* MgZrO3 (magnesium zirconium trioxide) [R3c]: r2SCAN's harmonic phonons zero-point shift of the gap at a fixed lattice, with r2SCAN's phonons -752 meV, shift of the gap at 300 K at a fixed lattice, with r2SCAN's phonons -872 meV